DFT results

Q: What does harmonic transition-state theory on optB88-vdW//rev-vdW-DF2 give for the reaction Rh(EtCp)(chd)* → Rh(EtCp)* + chd* on Rh(100) (chd: 1,3-cyclohexadiene) (remark: the same calculation in rev-vdW-DF2 missed its lab check on barriers; the path may rise further; only an estimate, as no saddle converged)?
A: The log10 of the forward rate coefficient in s⁻¹ at 200 °C is 11.2, the log10 of the forward rate coefficient in s⁻¹ at 300 °C is 11.5, the log10 of the forward rate coefficient in s⁻¹ at 400 °C is 11.6, the log10 k$_{b}$ (s⁻¹ per site, unit coverages) at 300 °C is -11.6 and the log10 of the reactive sticking coefficient at 300 °C is 0.0.

Q: What does PBEsol on HSE06 geometries give for the titanium-carbon pair ($\mathrm{Ti_{In}}$–$\mathrm{C_{O}}$) in cubic In$_{2}$O$_{3}$ (S = 1/2 center of charge +2 and roughly C1 symmetry, on the In site coordinated by 6 O at 2.19 Å on average)?
A: The spin population summed over all C atoms is 0.49 electrons, the spin population summed over all In atoms is 0.10 electrons, the spin population summed over all O atoms is 0.35 electrons and the spin population summed over all Ti atoms is 0.05 electrons.

Task: estimate the r²SCAN+rVV10 result for polar orthorhombic Hf$_{0.5}$Zr$_{0.5}$O$_{2}$ (space group Pca2_1) with 9.38% of the cations replaced by Sc and 9.38% by V (zero pressure, single Hf$_{13}$Zr$_{13}$Sc$_{3}$V$_{3}$O$_{64}$ SQS realization, uniform (no nucleation or domain walls) switching via Pbcm with through-plane O displacement past the cations) (remark: not checked against measurements).
Answer: ΔE$_{sw}$ (switching barrier) 113.2 meV per formula unit, E$_{reversed}$ − E$_{initial}$ (dopants fixed in place) 2.4 meV per formula unit and spontaneous polarisation along c, taken as half the switched charge 76.7 μC cm⁻²

Task: estimate the LAK on r²SCAN geometries result for an H atom (of a hydroxyl; nearest O at 0.981 and 1.83 Å; its O has Ga at 1.94 Å (which has 5 O), Zn at 2.04 Å (6 O)) at interstitial H (charge -1; as a hydroxyl; nearest metals Ga at 2.4 Å, Zn at 2.6 Å, In at 2.8 Å, Ga at 3.0 Å and Ga at 3.1 Å) in amorphous InGaZnO_x (In/Ga/Zn molar ratio 2/3/1) (remark: such values missed their lab check, which had only other elements; a learned potential made the glass; metals trap two of the electrons, and in HSE06 such forms are almost never as stable as charge +1; includes a lasting rearrangement of the glass).
Answer: ²H C_Q 0.239 MHz and electric field gradient asymmetry parameter 0.06

Task: estimate the ωB97M-V/SMD//B3LYP-D4 result for the third transition state in the aqueous cleavage of the In-As bond of In(OH)2(H2O)-AsH2 (a cluster model of InAs) by HCl (3 further explicit waters, etchant at 1 mol/L, its parts already together, a path on which the metal first binds the new group; at this point: In-As breaks).
Answer: WBI of the In–As bond to the leaving group 0.12 and IAO-derived partial atomic charge on the As being displaced 0.14 e

Task: estimate the r²SCAN+rVV10 on rev-vdW-DF2 geometries result for an ordered monolayer of the sulfonic acid C12H26O3S (R-SO3H → RSO3* + H*, R = dodecyl, H* on a surface anion) on hexagonal La$_{2}$O$_{3}$, clean (0001) surface (2.99 molecules per square nanometre, with 2 in the computational cell) (remark: this kind of calculation missed its lab check; such changes were mostly too negative; includes a rearrangement of the surface).
Answer: change in work function after coating, taken as the vacuum-level step with band bending neglected -0.62 eV

Task: estimate the r²SCAN+rVV10 result for the reaction Si-O + H2S → Si-SH + H-O of one molecule with one Si-O bond in porous organosilicate glass (SiCOH) with a CH3:Si ratio of 2:3 (Si$_{27}$C$_{18}$O$_{45}$H$_{54}$ model) (at one 1.63 Å bond picked for a low product, with the attacked Si bonded to 3 O and 1 C, and the leaving O to 2 Si at an angle of 151° to the bond, with the molecule beside it, before it reacts) (remark: the glass is a bond-switching model).
Answer: separation between the Si under attack and the departing O 1.63 angstrom, internuclear distance r between the attacked silicon and the sulfur of the attacking molecule 6.40 angstrom, separation of the migrating hydrogen from the molecule-derived sulfur 1.34 angstrom and r(leaving O···transferred H) 6.19 angstrom

Q: What does RPBE//rev-vdW-DF2 give for the reaction NH$_{2}$* → NH* + H* on Ru/Si-terminated CsCl-type RuSi(110) precovered with 14.4 Si per nm² (cell cross-section 0.97 nm^2)?
A: The ΔΔE_TS (covered − clean, each vs. gas phase) is -0.76 eV.